Hg2GeTe4 (I-4) was studied in DFT-r2SCAN (remark: without LO-TO splitting), where its highest optical phonon frequency at Γ equals 229 cm-1.
In6P4SbAs (Cm) (+3% biaxial strain in the (010) plane) was studied in DFT-PBEsol (remark: without LO-TO splitting), where its highest optical phonon frequency at Γ equals 299 cm-1.
ZnGa2SeSTe2 (P1) ((100)-plane biaxial strain: -1%) was studied in DFT-r2SCAN (remark: without LO-TO splitting), where its highest optical phonon frequency at Γ equals 324 cm-1.
Within MACE-MPA-0 (machine-learned potential), Mg3CdO4 (R-3m) (remark: without LO-TO splitting) is found to have a highest optical phonon frequency at Γ of 564 cm-1.
Within PET-MAD-S 1.6 (machine-learned potential), strontium hexafluorogermanate (Fm-3m) (remark: without LO-TO splitting) is found to have a highest optical phonon frequency at Γ of 656 cm-1.
Within PET-OMAD-S (machine-learned potential), MgHgO2 (Pmmn) (remark: without LO-TO splitting) is found to have a highest optical phonon frequency at Γ of 568 cm-1.
K2NaI2Br (Immm) was studied in DFT-PBEsol (remark: without LO-TO splitting), where its highest optical phonon frequency at Γ equals 140 cm-1.
NiSn (P21/m) (using the CuSn cell parameters) was studied in DFT-PBEsol (remark: without LO-TO splitting), where its highest optical phonon frequency at Γ equals 203 cm-1.